Calculated properties

Task: estimate the r²SCAN result for a (0 1 1) slab of yttrium oxide carbodiimide (Y2O2(CN2)) (space group Immm).
Answer: ionization energy 5.6 eV

Task: estimate the r2SCAN+rVV10 result for AgNbSiS4 (space group Pm).
Answer: volume 20 Å³/atom

Q: What does r2SCAN+U give for Sr2NiIrO6 (space group C2/m)?
A: The net moment is 0.0 μB/atom.

Task: estimate the r2SCAN+U+rVV10 result for Cs3MnCl5 (space group I4/mcm).
Answer: shear modulus 9 GPa and Young's modulus 23 GPa

Q: What does r²SCAN give for vanadium(III) nitride (VN) (space group P63/mmc)?
A: The net moment is 0.0 μB/atom.

Q: What does r2SCAN+U give for Mg19Al2V6O28 (space group R3)?
A: The density is 4.01 g/cm³ and the energy above competing phases is 47 meV/atom.

Task: estimate the r2SCAN+U+rVV10 result for Bi3NiO6 (space group P-1).
Answer: largest atomic moment 1.68 μB, magnetisation 0.00 T and lead of parallel spins over the best other order -2 meV per magnetic atom

Q: What does r²SCAN give for Sr4CaSi2 (space group C2/c)?
A: The energy of formation is -0.4 eV/atom.

Task: estimate the r²SCAN result for VFe3Al4 (space group I4/mmm).
Answer: density 5.10 g/cm³, cohesive energy 4.34 eV/atom and states at Fermi level 0.382 per eV per atom

Task: estimate the r2SCAN+rVV10 result for Ir3In3B (space group P-62m).
Answer: density 13.31 g/cm³, energy above competing phases -26 meV/atom, cohesive energy 5.58 eV/atom and states at Fermi level 0.26 per eV per atom

Q: What does HSE06 give for rock-salt cobaltous oxide (space group Fm-3m)?
A: The largest atomic moment is 2.61 μB, the magnetisation is 0.00 T and the lead of parallel spins over the best other order is -67 meV per magnetic atom.
Experiment gives CoO (Fm-3m) an ordered moment of 3.8 μB (rock salt, for Co).

Q: What does r2SCAN+rVV10 give for LiAl(CO3)2·10H2O (space group P-1)?
A: The density is 1.83 g/cm³, the energy above competing phases is 23 meV/atom and the cohesive energy is 4.14 eV/atom.